monoclinic Al₃InAsSb₃ (No. 6) was studied in PBEsol, where its bulk modulus equals 54 GPa.
Within PBEsol, a high-temperature BaGeO₃(001) slab (d_slab = 6.4 Å) is found to have an electron affinity of 1.70 eV.
Within revPBE, a TiO₂-II(010) slab (d_slab = 11.0 Å) is found to have an ionization potential of 6.97 eV. In the lab, TiO2 (phase not stated) shows an ionisation energy of 7.3 eV.
Within PBE, monoclinic Y₂In₂Sc₄AlGa₃N₁₂ (No. 5) is found to have a computed band gap of 1.79 eV.
tetragonal ScInN₂ (scandium indium nitride) (No. 123) was studied in AM05 (remark: doubtful: it includes the strain energy of another functional's geometry), where its energy of mixing from ScN and InN in the Fm-3m structure equals 75.49 meV/atom.
Within PET-OMat-S (machine-learned potential), tetragonal intermetallic Fe₂PtNi₉ (No. 123) is found to have an elastic constant C44 of 124.4 GPa and a Poisson's ratio (Hill average) of 0.290.
A 2D sheet of Hf₃SnS₄Se₂Te₂ was studied in PBEsol (remark: doubtful: it includes the strain energy of another functional's geometry), where its energy of mixing from Sn2S2SeTe and Hf2S2SeTe as such sheets equals 18.00 meV/atom.
Within PBE, a thin (110)-oriented layer of AlP (aluminum phosphide) (~10 Å thick, outermost P replaced by As) is found to have an ionization potential of 5.33 eV.
The (100) surface plane of orthorhombic NiIrSi₂ (nickel iridium silicide) (No. 31) (d_slab = 3.4 Å) was studied in PBEsol, where its density of states within about 0.2 eV of the Fermi level equals 0.707 states/eV per atom.
The (112̄0) surface plane of rhombohedral YAlO₃ (yttrium aluminum oxide) (No. 167) (d_slab = 5.3 Å) was studied in PBEsol, where its computed band gap equals 4.08 eV.
Within HSE06+D3(BJ), an orthorhombic Ga₃As₂Sb(010) slab (No. 44) (d_slab = 18.8 Å) is found to have an ionization potential of 4.95 eV.
A (001) film of HfNi (about 8 Å thick) was studied in PBEsol, where its lattice constant a equals 3.214 Å, its lattice constant b equals 9.703 Å, its mean distance to the nearest neighbour equals 2.550 Å and its height between the outermost atoms equals 5.932 Å.
As at the C position (As_C) in trigonal In₂CS (No. 156) (1-in-9 replacement) was studied in PBE, where its computed gap between filled and empty levels equals 0.000 eV.
Within revPBE, tetragonal intermetallic NaScHgCd (No. 99) is found to have a density of states within about 0.2 eV of the Fermi level of 0.716 states/eV per atom and a mean Fermi velocity of 3.998 10⁵ m/s.
Within r2SCAN, a neutral missing C atom (v_C) (next to 2 Nb and 3 Ta) in hexagonal TaNbC₂ (tantalum niobium carbide) (No. 187) (32-atom simulation cell) is found to have a density of states within about 0.4 eV of the Fermi level of 0.380 states/eV per atom.
Within PBE, In at the Si position (In_Si) in cubic Si₄Ge₃C (No. 215) (1-in-16 replacement) is found to have a lattice constant a of 5.318 Å, a mean distance from the doped site to its nearest neighbour of 2.300 Å and a change in volume per atom of 1.975 %.